DFT results

We ran HSE06 hybrid DFT on TlSrPb2SnV3O12 (P-1) and found that its ΔHf is -2.10 eV atom⁻¹.